Calculated properties

formula	space group	case	functional	remark	result
TiNbVW	F-43m	-	DFT-PBEsol	-	mean density of states in a window of roughly ±0.2 eV centred on E_F 1.631 states/eV per atom; average band velocity magnitude at E_F 3.917 10⁵ m/s
Ni2PdS4	#65	at 6 GPa	DFT-r2SCAN	-	lowest Γ-point phonon frequency excluding acoustic modes (imaginary reported as negative) 102.3 1/cm
Ga2In2AlN5	#166	-	DFT-PBEsol	-	bulk modulus 211 GPa
WSi	Amm2	-	OFR2	-	V/N 14.8 Å³ per atom
CuBO2	C2/m	-	N12	-	formation energy per atom -1.61 eV/atom
Ga3NPSb	#156	at 8 GPa	TPSS	doubtful	mean density of states in a window of roughly ±0.2 eV centred on E_F 0.213 states/eV per atom
LaPbSOCl	#6	-	DFT-HSE06	-	largest normal-mode wavenumber at the simulation cell's Brillouin-zone center 436.7 1/cm
Sn2Mo2CGe3	#25	-	DFT-r2SCAN	doubtful: it relaxed to a cell whose proportions differ from the given one's by over 8%; without LO-TO splitting	highest-frequency Γ mode without LO–TO splitting 605 1/cm
Ti5Ta	#189	-	HISS	-	calculated energy band gap 0.00 eV
PbMgBiH	#129	on the lattice of BaMgBiH	rSCAN	-	mean density of states in a window of roughly ±0.2 eV centred on E_F 0.109 states/eV per atom
SrCuGe2	R-3m	-	DFT-r2SCAN	-	crystal density 5.827 g cm⁻³; average nearest-neighbor distance 2.665 angstrom; a 4.097 angstrom; cell parameter along the c axis 17.43 angstrom; ⟨d⟩ from the Cu site to its 6 NNs 2.501 angstrom
Pb3CdS4	#47	-	SevenNet-l3i5 (machine-learned potential)	-	V/N 25.5 Å³ per atom
Ni6TaSb	#65	-	PET-OMat-S (machine-learned potential)	without LO-TO splitting	highest-frequency Γ mode without LO–TO splitting 260 1/cm
V2CuS4	Imm2	at 20 GPa	DFT-r2SCAN	-	lowest Γ-point phonon frequency excluding acoustic modes (imaginary reported as negative) 52.45 1/cm
TaWN2	Pmc21	-	OFR2	-	formation energy per atom -0.62 eV/atom
MgPd2Ga	#225	-	DFT-PBEsol	without LO-TO splitting	highest-frequency Γ mode without LO–TO splitting 289 1/cm